Q: What does rev-vdW-DF2 give for an ordered monolayer of the thiol C4H10S (R-SH → RS* + ½ H2, R = butyl) on bare Cu(111) substrate (Γ = 5.21 molecules nm⁻², 2/cell) (remark: this kind of calculation missed its lab check; without the metal adatoms that real thiolates bind; such changes were mostly too negative)?
A: The change in work function on coating is -1.46 eV.

Q: What does BEEF-vdW on rev-vdW-DF2 geometries give for an ordered monolayer of the alcohol C18H38O (R-OH → RO* + ½ H2, R = octadecyl) on bare Mo(110) substrate (Γ = 4.77 molecules nm⁻², 1/cell) (remark: this kind of calculation missed its lab check; such changes were mostly too negative)?
A: The change in work function on coating is -2.01 eV.

Q: What does optB88-vdW on rev-vdW-DF2 geometries give for an ordered monolayer of the alcohol C18H38O (R-OH → RO* + ½ H2, R = octadecyl) on bare Ru(0001) substrate (Γ = 3.97 molecules nm⁻², 1/cell) (remark: this kind of calculation missed its lab check; such changes were mostly too negative; noisy by about 0.05 eV)?
A: The change in work function on coating is -1.91 eV.

Task: estimate the BEEF-vdW on rev-vdW-DF2 geometries result for an ordered monolayer of the sulfonic acid C18H38O3S (R-SO3H → RSO3* + ½ H2, R = octadecyl) on bare Co(0001) (3.17 molecules per nm², 1 per cell) (remark: this kind of calculation missed its lab check; such changes were mostly too negative).
Answer: change in work function on coating 0.03 eV

Task: estimate the rev-vdW-DF2 result for an ordered monolayer of the alkene C20H40 (Si-H* + R-CH=CH2 → Si-CH2CH2R*, R = octadecyl) on (111) face of Si with one Si–H bond per top-layer atom (Γ = 5.21 molecules nm⁻², 2/cell) (remark: this kind of calculation missed its lab check; such changes were mostly too negative).
Answer: change in work function on coating (the step in the vacuum level, with no band bending) -0.92 eV

Q: What does rev-vdW-DF2 give for an ordered monolayer of the phosphonic acid C12H11O3P (R-PO(OH)2 → RPO3H* + H*, R = biphenyl-4-yl, H* on a surface anion) on clean (0001) facet of α-phase Al₂O₃ (Γ = 3.41 molecules nm⁻², 2/cell) (remark: this kind of calculation missed its lab check; such changes were mostly too negative; protons moved, so the layer isn't quite the equation's product; includes a rearrangement of the surface)?
A: The change in work function on coating (the step in the vacuum level, with no band bending) is -1.21 eV.

Q: What does optB88-vdW on rev-vdW-DF2 geometries give for an ordered monolayer of the carboxylic acid C3H6O2 (R-COOH → RCOO* + H*, R = ethyl, H* on a surface anion) on clean monoclinic HfO₂(1̄11) (Γ = 4.58 molecules nm⁻², 2/cell) (remark: this kind of calculation missed its lab check; such changes were mostly too negative)?
A: The change in work function on coating (the step in the vacuum level, with no band bending) is -1.53 eV.

Task: estimate the rev-vdW-DF2 result for an ordered monolayer of the aminosilane C10H12F5NSi (O-H* + R-SiMe2(NMe2) → O-SiMe2R* + HNMe2, R = pentafluorophenyl) on α-cristobalite SiO₂(101) surface with 4.9 single silanol groups per nm² (Γ = 2.45 molecules nm⁻², 2/cell) (remark: this kind of calculation missed its lab check; such changes were mostly too negative).
Answer: change in work function on coating (the step in the vacuum level, with no band bending) 0.20 eV

Q: What does optB88-vdW on rev-vdW-DF2 geometries give for an ordered monolayer of the thiol C8H18S (R-SH → RS* + ½ H2, R = octyl) on bare Ag(111) substrate (Γ = 4.63 molecules nm⁻², 1/cell) (remark: this kind of calculation missed its lab check; without the metal adatoms that real thiolates bind; such changes were mostly too negative; noisy by about 0.05 eV)?
A: The change in work function on coating is -0.54 eV.

Task: estimate the rev-vdW-DF2 result for an ordered monolayer of the thiol C2H6S (R-SH → RS* + ½ H2, R = ethyl) on bare W(110) substrate (Γ = 3.54 molecules nm⁻², 1/cell) (remark: this kind of calculation missed its lab check; such changes were mostly too negative).
Answer: change in work function on coating -1.90 eV

Q: What does optB88-vdW on rev-vdW-DF2 geometries give for an ordered monolayer of the phosphonic acid C12H27O3P (R-PO(OH)2 → RPO3* + H2, R = dodecyl) on bare Ta(110) substrate (Γ = 4.35 molecules nm⁻², 1/cell) (remark: this kind of calculation missed its lab check; such changes were mostly too negative; noisy by about 0.05 eV)?
A: The change in work function on coating is -2.11 eV.

Task: estimate the BEEF-vdW on rev-vdW-DF2 geometries result for an ordered monolayer of the thiol C18H38S (R-SH → RS* + H*, R = octadecyl, H* on a surface anion) on clean monoclinic ZrO₂(1̄11) (Γ = 4.51 molecules nm⁻², 2/cell) (remark: this kind of calculation missed its lab check; such changes were mostly too negative; protons moved, so the layer isn't quite the equation's product).
Answer: change in work function on coating (the step in the vacuum level, with no band bending) -0.48 eV

Q: What does rev-vdW-DF2 give for an ordered monolayer of the phosphonic acid C12H27O3P (R-PO(OH)2 → RPO3H* + H*, R = dodecyl, H* on a surface anion) on bare wurtzite ZnO(10-10) (2.98 molecules per nm², 1 per cell) (remark: this kind of calculation missed its lab check; such changes were mostly too negative; protons moved, so the layer isn't quite the equation's product)?
A: The change in work function on coating (the step in the vacuum level, with no band bending) is 0.18 eV.

Q: What does r2SCAN+rVV10 on rev-vdW-DF2 geometries give for an ordered monolayer of the sulfonic acid C10H5F17O3S (R-SO3H → RSO3* + H*, R = 1H,1H,2H,2H-perfluorodecyl, H* on a surface anion) on pristine (111) face of Cu₂O (Γ = 1.61 molecules nm⁻², 1/cell) (remark: this kind of calculation missed its lab check; such changes were mostly too negative; a non-stoichiometric surface may be more stable; includes a rearrangement of the surface)?
A: The change in work function on coating (the step in the vacuum level, with no band bending) is 0.19 eV.

Q: What does rev-vdW-DF2 give for an ordered monolayer of the alcohol C8H18O (R-OH → RO* + H*, R = octyl, H* on a surface anion) on bare anatase TiO₂(101) slab (Γ = 5.17 molecules nm⁻², 2/cell) (remark: this kind of calculation missed its lab check; such changes were mostly too negative; protons moved, so the layer isn't quite the equation's product)?
A: The change in work function on coating (the step in the vacuum level, with no band bending) is -1.78 eV.

Q: What does optB88-vdW on rev-vdW-DF2 geometries give for an ordered monolayer of the phosphonic acid C11H25O4P (R-PO(OH)2 → RPO3H* + H*, R = 11-hydroxyundecyl, H* on a surface anion) on bare monoclinic WO3(001) (1.84 molecules per nm², 1 per cell) (remark: this kind of calculation missed its lab check; such changes were mostly too negative; protons moved, so the layer isn't quite the equation's product)?
A: The change in work function on coating (the step in the vacuum level, with no band bending) is -0.71 eV.

Q: What does rev-vdW-DF2 give for an ordered monolayer of the amine C6H7N (R-NH2 → RNH2*, R = phenyl) on bare TiN(100) (3.74 molecules per nm², 1 per cell) (remark: this kind of calculation missed its lab check; such changes were mostly too negative)?
A: The change in work function on coating is -1.03 eV.

Task: estimate the BEEF-vdW on rev-vdW-DF2 geometries result for an ordered monolayer of the thiol C4H10S (R-SH → RS* + ½ H2, R = butyl) on bare Ir(111) (4.49 molecules per nm², 2 per cell) (remark: this kind of calculation missed its lab check; such changes were mostly too negative).
Answer: change in work function on coating -1.95 eV

Task: estimate the optB88-vdW on rev-vdW-DF2 geometries result for an ordered monolayer of the thiol C18H38S (R-SH → RS* + H*, R = octadecyl, H* on a surface anion) on bare AlN(10-10) (3.24 molecules per nm², 1 per cell) (remark: this kind of calculation missed its lab check; such changes were mostly too negative).
Answer: change in work function on coating (the step in the vacuum level, with no band bending) -0.91 eV